DFT results

Calculations on yttrium trialuminide (Fm-3m) with PW91 yield a cell volume per atom of 20.3 Å3/atom. Calculations on WMo3S6Te2 (Imm2) (+1.5% biaxial strain in the (010) plane) with r²SCAN+D3(BJ) yield a calculated band gap E_g of 0.38 eV. Calculations on PbCdS2O6 (Pm) (+0.75% biaxial strain in the (001) plane) with PET-OMAD-S (machine-learned potential) yield an energy relative to the unstrained structure of 0.402 meV per atom and an average in-plane stress (tensile positive) of 0.619 GPa. Calculations on inverse spinel MgGa2O4 (Imma) (+2.25% uniaxial strain along [001]) with DFT (PBE) (remark: doubtful: the differences between the cells may be largely numerical noise or rounding) yield a hole effective mass m_h* harmonically averaged over directions of 1.473 mₑ. Calculations on ordered GaTe0.5Se0.5 (R3m) with PBE+D3(BJ) (remark: doubtful) yield a D_calc of 5.296 g cm⁻³. Calculations on ZrNbO4 (P-4m2) (+1.5% biaxial strain in the (001) plane, other dimensions held) with DFT (r2SCAN) (remark: doubtful: the average over energy may be far from the value at the Fermi level itself, and can even change the other way) yield a DOS within ~0.2 eV of E_F of 0.647 states/eV per atom. Calculations on CaF2-type cobalt disilicide ((001)-plane biaxial strain: -1%) with SevenNet-0 (machine-learned potential) yield an energy relative to the unstrained structure of 0.174 meV per atom and an average in-plane stress (tensile positive) of -0.255 GPa. Calculations on CuGa2Mn (P4/mmm) with PET-OMat-S (machine-learned potential) (remark: without LO-TO splitting) yield a maximum zone-center phonon frequency (no LO-TO splitting) of 236 1/cm. Calculations on Li4Hf2SiGeO10 (P-4m2) with MACE-MPA-0 (machine-learned potential) yield a formation energy of -2.78 eV/atom. With DFT (LDA), we obtain for ordered In0.5Al0.5P0.25Sb0.75 (R3m) (at the lattice parameters of In2Al2AsSb3) a calculated band gap E_g of 0.00 eV. Calculations on ordered Ba1.5Sr0.5ZrO4 (Amm2) (+1.5% axial strain in the [001] direction) with DFT (PBE) (remark: doubtful) yield an electron effective mass of 0.53 mₑ. With PBE+U, we obtain for BLaMnO5 (P31) a cell volume per atom of 12.5 Å3/atom.